First-principles data

Compound & Symmetry & System & Method & Remark & Result \\
\hline
LaAuSn & #186 & - & DFT-PBEsol & - & density of states within about 0.2 eV of the Fermi energy 0.220 states/eV per atom \\
SrTe & P63/mmc & (10-10) surface, 11.9 Å film & sX-LDA & doubtful: it includes the strain energy of another functional's geometry & surface energy γ 0.53 J m-2 \\